Within DFT (LDA), α-PbO (space group P4/nmm) (+3% biaxial strain in the (110) plane, other dimensions held) is found to have a ΔE vs. the undeformed cell of 9.789 meV per atom and a direction-averaged in-plane stress σip (positive for tension) of 2.503 GPa.